DFT results

GAM gives CrB-type ScSi (-1% strain applied along the [010] axis) an average DOS within approximately ±0.2 eV of the Fermi level of 0.477 states/eV per atom, a mean Fermi velocity ⟨vF⟩ of 4.902 10⁵ m/s, a total energy per atom referenced to zero strain of 1.753 meV/atom and a tension-positive uniaxial stress of -3.015 GPa.
HSE06 predicts that Pt2CuGa (Pmmm) has an average DOS within approximately ±0.2 eV of the Fermi level of 0.189 states/eV per atom, a mean Fermi velocity ⟨vF⟩ of 11.31 10⁵ m/s, a Voigt–Reuss–Hill shear modulus of 65.53 GPa, a Young's modulus (Voigt–Reuss–Hill average) of 177.6 GPa, a Poisson's ratio from the Hill-averaged bulk and shear moduli of 0.355 and a longitudinal wave velocity of the polycrystalline aggregate of 4.330 km/s.
r2SCAN predicts that ZrTi2B2 (I4/mmm) has an average DOS within approximately ±0.2 eV of the Fermi level of 0.886 states/eV per atom, a Drude ħω_p (rms average over x, y and z) of 5.093 eV, an intraband plasma frequency ωp (E ∥ ab) of 5.035 eV, an intraband plasma energy for polarisation parallel to the c axis of 5.206 eV, a direction-averaged ρλ of 7.992 10⁻¹⁶ Ω m² and a product of resistivity and electron mean free path in the ab plane of 8.013 10⁻¹⁶ Ω m².
optB88-vdW gives GaP3 (R-3m) an average DOS within approximately ±0.2 eV of the Fermi level of 0.148 states/eV per atom.
MS2 gives Sc2PtO2 (I4/mmm) (remark: doubtful) an average DOS within approximately ±0.2 eV of the Fermi level of 0.043 states/eV per atom.
OFR2 predicts that W2GaC (R3m) (on the lattice of V2GaC) has an average DOS within approximately ±0.2 eV of the Fermi level of 0.480 states/eV per atom and a mean Fermi velocity ⟨vF⟩ of 4.373 10⁵ m/s.
optB88-vdW gives IrAl2 (Fm-3m) an average DOS within approximately ±0.2 eV of the Fermi level of 0.425 states/eV per atom and a mean Fermi velocity ⟨vF⟩ of 8.400 10⁵ m/s.
MS1 gives PdAgN2 (P6_3/mmc) an average DOS within approximately ±0.2 eV of the Fermi level of 0.813 states/eV per atom.
HSE06 gives Ni2AuCu (P4/mmm) an average DOS within approximately ±0.2 eV of the Fermi level of 0.278 states/eV per atom, a spin polarisation of the electronic states near the Fermi level of -16.75 % and a largest local magnetic moment (spin contribution) of 0.973 μ_B.
PBEsol gives MnNiIrSn (Pmmm) an average DOS within approximately ±0.2 eV of the Fermi level of 0.499 states/eV per atom, a mean Fermi velocity ⟨vF⟩ of 3.558 10⁵ m/s, a spin polarisation of the electronic states near the Fermi level of -36.15 %, a Voigt–Reuss–Hill shear modulus of 83.76 GPa, a Young's modulus (Voigt–Reuss–Hill average) of 219.3 GPa and a largest local magnetic moment (spin contribution) of 3.513 μ_B.
WC gives Nb2IrCu (P4/mmm) an average DOS within approximately ±0.2 eV of the Fermi level of 0.959 states/eV per atom.
HSE06 gives Pb4Si3C (P3m1) an average DOS within approximately ±0.2 eV of the Fermi level of 0.162 states/eV per atom, a Voigt–Reuss–Hill shear modulus of 31.55 GPa, a Young's modulus (Voigt–Reuss–Hill average) of 79.37 GPa, a C11 of 98.29 GPa, a C12 of 38.70 GPa and a C13 of 23.01 GPa.
PBEsol gives ZrPt2Ni (P4/mmm) an average DOS within approximately ±0.2 eV of the Fermi level of 0.266 states/eV per atom, a mean Fermi velocity ⟨vF⟩ of 2.667 10⁵ m/s, a Voigt–Reuss–Hill shear modulus of 107.5 GPa, a Young's modulus (Voigt–Reuss–Hill average) of 279.1 GPa, a C11 of 338.3 GPa and a C12 of 176.7 GPa.
HISS predicts that RuB (Immm) has an average DOS within approximately ±0.2 eV of the Fermi level of 0.223 states/eV per atom and a mean Fermi velocity ⟨vF⟩ of 8.019 10⁵ m/s.
LDA gives LaRuAsO (P4/nmm) an average DOS within approximately ±0.2 eV of the Fermi level of 0.264 states/eV per atom.
HSE06 predicts that TiCu3 (P4/mmm) has an average DOS within approximately ±0.2 eV of the Fermi level of 0.567 states/eV per atom and a mean Fermi velocity ⟨vF⟩ of 5.163 10⁵ m/s.